Crystal; System; Method; Remark; Initial-state ΔBE(In 1s) vs. the In mean in the defect-free film [eV]; In 1s BE shift (initial state only, same atom, defective minus pristine) [eV]
amorphous In-Ga-Zn oxide (In:Ga:Zn = 2:1:2); "In atom (bonded to 6 O; 2.76 Å from the defect) at an O vacancy holding two H (charge +2; as one H on metal and a hydroxyl; the missing O was bonded to 2 In and 2 Zn; nearest metals In at 2.2 Å, In at 2.6 Å, Zn at 2.7 Å, Zn at 3.0 Å and In at 3.8 Å)"; r²SCAN; "not checked against measurements; a learned potential made the glass; the structure isn't a minimum in HSE06; without the cell's charged background, about 0.2 eV higher per unit of positive charge; with the core hole its sign may differ"; 0.23; 0.23